Simulation summary

With SevenNet-l3i5 (machine-learned potential), we obtain for neutral interstitial O (O_{i}) in Zn2SnGeO6 [R3] (40-atom host supercell, chemical potentials taken from the elemental phases) a formation energy of 2.26 eV.
Calculations on neutral F in an interstitial position (F_{i}) in Sn3Ge5 [R3m] (supercell size: 32 atoms, chemical potential limit: Ge-rich) with DFT (PBEsol) yield a formation energy of -2.23 eV.
Calculations on a neutral O vacancy (V_{O}) (next to 4 Mg and 2 Zn) in Mg2ZnO3 [P2_1/m] (24-atom host supercell, chemical potentials taken from the elemental phases) with revTPSS (remark: doubtful: it includes the strain energy of another functional's geometry) yield a formation energy of 5.56 eV.
Calculations on neutral interstitial Si (Si_{i}) in beta-silicon nitride (supercell size: 28 atoms, chemical potential limit: Si-rich) with DFT (PBEsol) yield a formation energy of 6.08 eV.
Calculations on a neutral Sn interstitial in NbSnS4 [P3m1] (24-atom cell, from the pure elements) with PBE+D3(BJ) yield a formation energy of 0.40 eV.
Calculations on a neutral B vacancy (V_{B}) (site 2 of 3) in hP12-tungsten diboride (supercell size: 48 atoms, chemical potential limit: B-rich) with PET-MAD-S 1.6 (machine-learned potential) yield a formation energy of -0.80 eV.
With PET-MAD-S 1.6 (machine-learned potential), we obtain for a neutral Ta vacancy (V_{Ta}) in HfTa2C3 [Immm] (30-atom host supercell, chemical potentials taken from the elemental phases) a formation energy of 5.18 eV.
Calculations on neutral interstitial N (N_{i}) in 2H-aluminum nitride (supercell size: 36 atoms, chemical potential limit: N-rich) with DFT-LDA (remark: doubtful: it includes the strain energy of another functional's geometry) yield a formation energy of 3.92 eV.
Calculations on a neutral C vacancy (V_{C}) (site 1 of 6) in SnSi5C6 [Cm] (36-atom host supercell, chemical potentials taken from the elemental phases) with PET-OMAD-S (machine-learned potential) yield a formation energy of 0.68 eV.
Calculations on a neutral As vacancy (V_{As}) (next to 4 In) in InGaNAs [P3m1] (32-atom host supercell, chemical potentials taken from the elemental phases) with PET-MAD-S 1.6 (machine-learned potential) yield a formation energy of 0.14 eV.
Calculations on a neutral Si vacancy (V_{Si}) in diplatinum silicide (Pt2Si) [Fmmm] (Pt-rich chemical potentials, 24 atoms per supercell, biaxial ε∥ = +1.2% in (110)) with SevenNet-0 (machine-learned potential) yield a formation energy of 0.63 eV.
With DFT (PBEsol), we obtain for neutral C on the Si site (C_{Si}) in 3C-silicon carbide [F-43m] (supercell size: 54 atoms, chemical potential limit: C-rich) a formation energy of 3.12 eV.
With DFT (PBEsol), we obtain for a neutral F vacancy (V_{F}) in LaH2F [P6/mmm] (32-atom host supercell, chemical potentials taken from the elemental phases) a formation energy of 6.41 eV.
With DFT-LDA, we obtain for a neutral P vacancy (V_{P}) (site 2 of 3) in Al6P5As [Pmm2] (24-atom host supercell, chemical potentials taken from the elemental phases) (remark: doubtful: it includes the strain energy of another functional's geometry) a formation energy of 4.33 eV.
Calculations on a neutral Sb vacancy (V_{Sb}) (site 2 of 2) in In5P3Sb2 [Cm] (30-atom host supercell, chemical potentials taken from the elemental phases) with RPBE (remark: doubtful: it includes the strain energy of another functional's geometry) yield a formation energy of 1.32 eV.
With GFN1-xTB (tight binding), we obtain for a neutral Sn vacancy in alpha-Sn [Fd-3m] (32-atom cell, from the pure elements) a formation energy of 1.36 eV. As measured, Sn (I41/amd) has a vacancy formation energy of 0.51 eV (single-vacancy assignment uncertain).